Simulation summary

r²SCAN run on monoclinic Rb2PbS3 in No. 12, (10-1) facet finished: γ_surf = 0.19 J/m²
r²SCAN+rVV10 run on monoclinic Te4S5 in No. 5 finished: D_calc = 4.37 g cm⁻³, decomposition energy ΔEd (compound minus competing phases) = 33 meV per atom, cohesive energy = 2.79 eV/atom
r²SCAN run on tetragonal YPt8 in No. 139 finished: rigidity modulus = 76 GPa, tensile modulus = 205 GPa
r²SCAN run on La2Co2Al in C2/c finished: largest local moment = 1.08 μB, net magnetization = 0.00 T, Fermi-level spin polarization magnitude = 0.00 %, energy of the lowest non-ferromagnetic order relative to the ferromagnetic state = -10.4 meV per magnetic atom
r²SCAN run on cubic Ti4IrPt3Ge4 in No. 215 finished: formation energy = -0.92 eV/atom
HSE run on monoclinic LiAu2TaO4 in No. 15 finished: computed electronic band gap = 2.14 eV
r²SCAN run on orthorhombic Cd2ZnO3 in No. 44, (010) facet finished: γ_surf = 1.00 J/m²
r²SCAN run on tetragonal TiTaC2 in No. 141 finished: rigidity modulus = 225 GPa, tensile modulus = 542 GPa